Calculated properties

Formula  Symmetry  System  Method  Remark  Result
BaTeS3  Pna21  -  r2SCAN+rVV10 and r2SCAN  -  elastic constant (C44) 14.2 GPa; elastic constant (C55) 16.5 GPa; elastic constant (C66) 20.4 GPa
BaBiO5N  Cm  electrons  r2SCAN+SOC  -  Seebeck coefficient at 600 K (doping 1e+18 per cm³) -726 μV/K; Seebeck coefficient at 600 K (doping 1e+19 per cm³) -527 μV/K; Seebeck coefficient at 600 K (doping 1e+20 per cm³) -329 μV/K; Seebeck coefficient at 600 K (doping 1e+21 per cm³) -130 μV/K
Fe2MgO5  Cmcm  at 600 K  r2SCAN+U  -  lattice thermal conductivity within one 100 nm grain (a) 2.7 W/(m K); lattice thermal conductivity within one 100 nm grain (b) 3.0 W/(m K); lattice thermal conductivity within one 100 nm grain (c) 3.5 W/(m K)
Zn3Ba4F14  P-62m  -  r2SCAN  -  nearest neighbours (Zn–F) 1.95 Å; nearest neighbours (Ba–F) 2.60 Å
Rb2Bi2Se3O9F2  Cm  electrons  r2SCAN+SOC  -  highest power factor over relaxation time (with a coefficient of at least 100 microvolt per K, 300 K) 3.8 ×10¹⁰ W/(m K² s)
SnSe2  Fd-3m  -  r2SCAN+rVV10  -  isochoric specific heat at 298 K 0.259 J/(g K)
C12H12Ag2CoN8  P-421c  -  r2SCAN+rVV10  -  rms displacement along one axis at 0 K (Ag) 0.048 Å; rms displacement along one axis at 0 K (Co) 0.045 Å; rms displacement along one axis at 0 K (C) 0.068 Å; rms displacement along one axis at 0 K (N) 0.065 Å; rms displacement along one axis at 0 K (H) 0.142 Å
KCdN3O6  R3  -  r2SCAN  without LO-TO splitting  top optical phonon 1381 cm⁻¹
FeScAs2O8  I-4m2  -  r2SCAN+U  -  rms displacement along one axis at 298 K (Fe) 0.079 Å; rms displacement along one axis at 298 K (Sc) 0.065 Å; rms displacement along one axis at 298 K (As) 0.061 Å; rms displacement along one axis at 298 K (O) 0.090 Å
MnCrNbO6  P42nm  -  HSE06  -  electronic permittivity 6.44; refractive index 2.54; birefringence 0.186; reflectance below the gap 0.189; electronic polarisability 14.3 Å³ per formula unit
YBiO3  Pnma  at 600 K  r2SCAN  -  frequency below which heat is carried (50%) 49 cm-1; frequency below which heat is carried (90%) 188 cm-1
ZnLi6O4  P42/nmc  -  r2SCAN  -  highest polar longitudinal frequency 741 cm-1